Computed values

1. an O vacancy near the interface of amorphous HfO2 on amorphous InGaZnO4, 0.5 Å into the amorphous InGaZnO4 from interface 2, total charge +1, reaction: H in the O vacancy → the vacancy + H on a nearby anion: HISS + transition-state theory with a kT/h prefactor (remark: one path at one site in one model; the products have a lower arrangement; not checked against measurements) log10(k_reverse [s⁻¹]) at 125 °C, incl. ZPE 7.6, log10(k_reverse [s⁻¹]) at 400 °C, incl. ZPE 10.0